samarium digermanate (Sm2Ge2O7) (space group C2/m, No. 12)
functional: HSE
ρ_calc: 5.68 g/cm³
energy relative to competing phases: 9 meV per atom

Mn24Al5 (space group I-43m)
functional: r²SCAN
ρ_calc: 6.15 g/cm³
energy relative to competing phases: 74 meV per atom
E_coh: 3.35 eV per atom
N(E_F): 0.56 per eV per atom

OsTa2W (space group Fm-3m, No. 225)
functional: r²SCAN
ρ_calc: 18.73 g/cm³
energy relative to competing phases: -39 meV per atom
E_coh: 8.35 eV per atom
N(E_F): 0.23 per eV per atom

Hf2TiO6 (space group P42/mnm)
functional: r²SCAN
ρ_calc: 7.82 g/cm³
energy relative to competing phases: 50 meV per atom
E_coh: 7.42 eV per atom

CaCu2O4 (space group I4_1/a, No. 88)
functional: r²SCAN+U
ρ_calc: 5.02 g/cm³
energy relative to competing phases: -44 meV per atom

BiK5O5 (space group C2, No. 5)
functional: r²SCAN
ρ_calc: 3.70 g/cm³
energy relative to competing phases: 41 meV per atom
E_coh: 3.27 eV per atom

Ga2O7Ti2 (space group C2/m, No. 12)
functional: r²SCAN+U
ρ_calc: 4.36 g/cm³
energy relative to competing phases: 123 meV per atom

chromium sesquiselenide (Cr2Se3) (space group P-31c, No. 163)
functional: r²SCAN
ρ_calc: 5.53 g/cm³
energy relative to competing phases: -25 meV per atom
E_coh: 3.74 eV per atom
N(E_F): 0.04 per eV per atom
observed: Cr2Se3 (M (monoclinic, I2/m), C2/m): density 5.8 g/cm³; Cr2Se3 (phase not stated): cohesive energy 3.47 eV per atom (heats of formation)

Fe7Li5O12 (space group C2, No. 5)
functional: r²SCAN+U
ρ_calc: 4.70 g/cm³
energy relative to competing phases: 22 meV per atom

BPt2 (space group P6_3/mmc, No. 194)
functional: r²SCAN
ρ_calc: 17.33 g/cm³
energy relative to competing phases: 93 meV per atom
E_coh: 6.02 eV per atom
N(E_F): 0.60 per eV per atom

Tl2MgCl4 (space group I4/mmm)
functional: r²SCAN
ρ_calc: 4.89 g/cm³
energy relative to competing phases: 8 meV per atom
E_coh: 3.19 eV per atom

Ba2In3Pt (space group Cm, No. 8)
functional: r²SCAN
ρ_calc: 7.35 g/cm³